DFT results

Formula, Space group, Case, Functional, Remark, Result
ordered In0.5Al0.5P0.5As0.5, "Cc, No. 9", "neutral missing arsenic atom, 32-atom simulation cell, with respect to the elemental phases", SevenNet-l3i5 (machine-learned potential), -, formation energy 2.79 eV
SnSiO4, Pnc2, -, rigid-ion Morse (force field), doubtful: it relaxed to a cell whose proportions differ from the given one's by over 8%, shear modulus (Hill average) 106.7 GPa; Young's modulus (Hill average) 266.2 GPa; highest zone-centre vibration of the computed cell 956.6 cm⁻¹; Poisson's ratio (Hill average) 0.247; longitudinal speed of sound in a polycrystal 7.572 km/s; transverse speed of sound in a polycrystal 4.387 km/s
indium gallium aluminum arsenide InGaAlAs3, "P3m1, No. 156", "silicon-on-aluminum substitution, with 25% silicon", r2SCAN, doubtful, net spin moment of the cell 0.442 μB; largest spin moment on one atom 0.071 μB
Li-Mg compound Li3Mg, "Fm-3m, No. 225", -, MEAM (force field), -, bulk modulus 16 GPa